Computed values

Al(CH3)2Cl* → Al(CH3)2* + Cl* on the Al-terminated Al3Ta(110) surface with 8.6 CH3O/nm² preadsorbed, lateral cell area: 1.4 nm²; harmonic transition-state theory on r2SCAN+rVV10//rev-vdW-DF2 (remark: the same calculation in rev-vdW-DF2 missed its lab check on clean surfaces' barriers; the layer has a lower arrangement that the search missed; the saddle has no imaginary mode on a rigid slab; the surface itself rearranges; the layer rearranges into a higher form than its reference, and a lower one may exist; may be too fast, as any rise to the separated fragments isn't counted); base-10 logarithm of the reaction probability per incident gas molecule at 300 °C, if not blocked by the layer -21.6
glassy Ga2O3, O atom (bonded to 3 Ga; 3.88 Å from the defect) at interstitial H (charge +1; as a hydroxyl; nearest metals Ga at 2.3 Å, Ga at 2.4 Å, Ga at 2.7 Å, Ga at 2.7 Å and Ga at 3.0 Å); r2SCAN meta-GGA (remark: not checked against measurements; a learned potential made the glass; without the cell's charged background, about 0.2 eV higher per unit of positive charge; with the core hole its sign may differ); initial-state O 1s core-level binding energy shift relative to the O average in the defect-free film 0.65 eV; initial-state contribution to the O 1s binding energy shift, referenced to the same atom with no defect present 0.26 eV
amorphous In2O3, In atom (neighbours O at 2.00, 2.05, 2.07 and 2.19 Å; nearest metal In at 3.13 Å; 2.56 Å from the defect) at an O vacancy (charge +2; the missing O was bonded to 4 In; nearest metals In at 2.2 Å, In at 2.6 Å, In at 2.7 Å, In at 2.8 Å and In at 3.6 Å); r2SCAN meta-GGA (remark: not checked against measurements; a learned potential made the glass; includes a lasting rearrangement of the glass; without the cell's charged background, about 0.2 eV higher per unit of positive charge; with the core hole its sign may differ); initial-state In 1s core-level binding energy shift relative to the In average in the defect-free film 0.36 eV; initial-state contribution to the In 1s binding energy shift, referenced to the same atom with no defect present 0.42 eV
reaction NiCp2(g) + 1/3 (CH3)2NNH2(g) → Ni(s) + 2 CpH(g) + 2/3 HCN(g); r2SCAN+rVV10//rev-vdW-DF2 (remark: this method missed its lab check, putting depositions too far uphill); ΔE_elec of reaction 0.60 eV; Gibbs reaction energy at 200 °C, all gases at 1 bar each -0.51 eV; Gibbs reaction energy at 300 °C, all gases at 1 bar each -0.72 eV; Gibbs reaction energy at 400 °C, all gases at 1 bar each -0.92 eV
non-crystalline In-Zn oxide of metal composition In:Zn = 1:5, Zn atom (bonded to 4 O; 3.77 Å from the defect) at an O vacancy with one H 2.2 Å away (charge -1; as H on metal; the missing O was bonded to 4 Zn; the metals nearest to the vacant site are Zn at 1.6 Å, Zn at 1.6 Å, Zn at 1.9 Å, Zn at 2.3 Å and Zn at 3.4 Å); r2SCAN meta-GGA (remark: such values missed their lab check; a learned potential made the glass; it may ionize in a larger cell; metals trap two of the electrons, and in HSE06 such forms are almost never as stable as charge +1; the sign means little, as η is near 1); QCC C_Q for Zn-67 -24.5 MHz; quadrupolar asymmetry parameter η_Q 0.99
decomposition of adsorbed SiH4 to adsorbed SiH3 and adsorbed H on silicon-terminated tetragonal WSi2(112) with 7.2 extra silicon atoms preadsorbed per square nanometer, lateral cell area: 1.24 nm²; harmonic transition-state theory on optB88-vdW//rev-vdW-DF2 (remark: the same calculation in rev-vdW-DF2 missed its lab check on clean surfaces' barriers; the surface itself rearranges; an adsorbed state may be short-lived); log10 of the reverse rate coefficient in s⁻¹ per surface site at 300 °C, for unit coverages of the reacting species -0.7
RuSi (Pm-3m), Y on Si's site; r2SCAN meta-GGA (remark: not checked against measurements); dissolution energy of Y with elemental bulk Y and Si as reference states 0.85 eV
clean W(110), C atom (bonded to H and 2 C, and to 3 W of the surface) of intact adsorbed Mo(C6H6)2, at a coverage of 0.88/nm²; r2SCAN on r2SCAN+rVV10 geometries (remark: partly dissociated, with a bond stretched by over 18%); Bader effective charge of carbon in the ground state -0.40 e; final-state Bader charge of C, including the core-hole charge -1.17 e; Bader electrons gained by the adsorbate upon core-hole creation (overestimates the charge transfer) 0.84
cubic zinc(II) selenide, nearest-neighbor H_i–H_i pair, charge 0, D2d symmetry, local vibrational mode: the 3rd highest of 3, mainly a rattling of the whole H2 molecule; r2SCAN meta-GGA; fraction of the mode's kinetic energy on one of the two H atoms of the defect 0.49; modal KE fraction on the other defect H 0.49; angular deviation from ⟨100⟩ of the motion of the other atom of the defect's hydrogen pair 2 degrees
polar orthorhombic Hf0.5Zr0.5O2 (space group Pca2_1) with 6.25% of the cations replaced by Al and 3.12% of the anions replaced by Cl, fully relaxed Hf15Zr15Al2O62Cl2 supercell, one special quasi-random structure; r2SCAN meta-GGA; orientationally averaged static dielectric constant, clamped cell 24.8; static dielectric constant along the long a axis at fixed strain 19.3; static dielectric constant along b at fixed strain 26.7; low-frequency dielectric constant along [001], the polar axis, at constant strain 28.4
hafnon (hafnium orthosilicate), nearest-neighbor F_O–Ti_Hf pair, charge 0, spin 1/2, about Cs symmetry, nucleus: Hf with 8 O at 2.11 to 2.27 Å, 3.57 Å from the atom with the most spin; r2SCAN on HSE06 geometries; spin density integrated over the atom's Voronoi cell 0.004 electrons
zinc blende indium(III) phosphide, Ag_In, total magnetic moment 1 μB for q = -1 and 0 μB for q = -2; DD-r2SCAN; ΔQ (-1/-2) 2.24 amu^½ Å; largest single-atom relaxation between charge states -1 and -2 0.08 Å
gaseous As(NMe2)2, name: bis(dimethylamido)arsenic; binary-encounter-Bethe (BEB) theory on G0W0 levels//ωB97X-D3(BJ) (remark: not checked against measurements); Maxwellian EII rate coefficient at kT_e = 2 eV 1.3e-15 m³/s; Maxwellian EII rate coefficient at kT_e = 3 eV 7.2e-15 m³/s; Maxwellian EII rate coefficient at kT_e = 5 eV 3.7e-14 m³/s; Maxwellian EII rate coefficient at kT_e = 10 eV 1.7e-13 m³/s
bare hexagonal La2O3(0001), O atom (bonded to H and C, and to La of the surface; donating an H bond to O) of intact adsorbed hexafluoroacetylacetone (enol), coverage 0.83 per nm²; r2SCAN ΔSCF on r2SCAN+rVV10 geometries (remark: its lab check passed, but had no case like this; a little less sure, as it converged slowly); O 1s core-level binding energy (CLBE, from the surface's pre-adsorption vacuum level, aligned to one measured peak) 537.33 eV
monoclinic zirconium oxide (P2_1/c, monoclinic), Pt_Zr, charge -3, spin 1/2, about C1 symmetry, nucleus: O with 3 Zr at 2.10 to 2.19 Å and 1 Pt at 2.33 Å, 2.33 Å from the atom with the most spin; r2SCAN on HSE06 geometries (remark: this charge is never the stable one; in a test radical the isotropic part was over 25% off the all-electron value); ¹⁷O isotropic hyperfine coupling constant -90.2 MHz; axial component of the ¹⁷O hyperfine tensor, (A∥ − A_iso)/2 -23.6 MHz
hydroxylated α-cristobalite SiO2(101) with 4.9 single silanols per nm², reaction O-SiMe2Cl* + O3 → O-SiMeCl(OOOMe)* (oxidant's insertion; following O-H* + SiMe2Cl2 → O-SiMe2Cl* + HCl; the grafted Si is bonded to one O of the surface), lateral cell area of 1.63 nm²; transition-state theory on RPBE//r2SCAN+rVV10 (remark: not checked against measurements; one determinant describes ozone poorly); decadic logarithm of the rate per available site in 1/s, from the gas phase over the barrier, at 1 Torr and 100 °C -18.8; decadic logarithm of the rate per available site in 1/s, from the gas phase over the barrier, at 1 Torr and 200 °C -14.6; decadic logarithm of the rate per available site in 1/s, from the gas phase over the barrier, at 1 Torr and 300 °C -11.8; decadic logarithm of the rate per available site in 1/s, from the gas phase over the barrier, at 1 Torr and 400 °C -9.8
Bi3SbTe6 (R-3m, rhombohedral), Si_Te, ordered alloy, 6c site with 3 Bi nearest neighbors at an average distance of 3.07 Å; HSE06 hybrid DFT (remark: a charge may not be stable; this method missed its lab check); most positive stable charge 4 e
splitting of Si(CH3)2(OH)–OSiH3 (a cluster mimicking low-k organosilica) at the Si–O bond by H2PO4⁻ under aqueous conditions, 3 extra explicit H2O, [etchant] = 1 M, associative pathway; ωB97M-V/SMD//B3LYP-D4 (remark: this method missed its lab check; in ωB97M-V/SMD it lies below a neighboring minimum, so is no barrier from that side); G_rel of the Si–O bond-forming, H-transfer transition state TS1 (25 °C, zero at separated reactants) 88.2 kJ/mol
CdSe (F-43m), cleavage on the (110) plane, cut between atomic planes 2.17 Å apart, with Cd and Se outermost on both sides; r2SCAN meta-GGA (remark: on a k-mesh that may miss the band edges); calculated E_g (rigid opening δ = 1.4 Å) 0.92 eV; calculated E_g (rigid opening δ = 1.9 Å) 0.94 eV; calculated E_g (rigid opening δ = 2.6 Å) 0.98 eV; calculated E_g (rigid opening δ = 3.6 Å) 1.03 eV
single Al atom adsorbed on Ir(100); transition-state theory on RPBE with r2SCAN+rVV10's prefactor (remark: the same calculation in r2SCAN+rVV10 missed its lab check on barriers; the prefactor is assumed, and may be tenfold off); k_ex per path, adatom ↔ surface atom (T = 25 °C) 6.4e-10 s⁻¹; k_ex per path, adatom ↔ surface atom (T = 100 °C) 1.8e-05 s⁻¹; k_ex per path, adatom ↔ surface atom (T = 250 °C) 2.1 s⁻¹; k_ex per path, adatom ↔ surface atom (T = 400 °C) 1400 s⁻¹
Si0.5Ge0.5(100)-(2×1), with one H on each dimer atom, etch step (*Ge)(*Si)(*SiH)Ge(OH) + H2O(g) + H2O(g) → (*Ge)(*SiH)Ge(OH)2 + *SiH + H2O(g) (H2O breaking the Ge-Si back bond, with a second H2O as the proton's relay), at the Ge that starts bonded to O at 1.81, Si at 2.40, Si at 2.48 and Ge at 2.45 Å, whose 2.40 Å bond breaks, 1.22 nm² cell; r2SCAN+rVV10 (remark: its k-points omit Γ, so the gap may be too wide; one random arrangement of the alloy); bottom of the slab's unoccupied states relative to vacuum at the end of the step, with any evolved gas removed -3.42 eV
SrTiO3 with an amorphous structure, reaction Ti-O + NH3 → Ti-NH2 + H-O of one molecule with one Ti-O bond, one typical site, d(Ti–O) = 1.78 Å, ∠Ti–O–X = 99°, 108° and 133° to this bond, attacked Ti coordination 4 O, leaving O coordination 1 Ti + 3 Sr; r2SCAN on r2SCAN+rVV10 geometries (remark: barely checked against measurements; a learned potential made the glass; other bonds change too; probably about 0.2 eV too low, to judge by coupled cluster on molecules; the search is unsure in glasses with a metal; the attacked bond doesn't fully break); energy of the transition state with respect to the separated reactants (free molecule and glass) 2.11 eV
SiF2 on Si-terminated HfSi(210) (b < c < a setting); rev-vdW-DF2 (remark: this method missed its lab check); chemisorption or physisorption energy (negative if bound) -1.90 eV; ΔE_f (vs. HF(g), SiH4(g), H2(g)) -3.00 eV
divanadium nitride (P-31m, trigonal), diffusion of interstitial F; RPBE on rescaled r2SCAN geometries (remark: not checked against measurements; reaching this path from the most stable site may cost more); E_m in the (001) plane (w/o ZPE) 0.49 eV; migration energy E_m within the (001) plane including r2SCAN ZPE 0.49 eV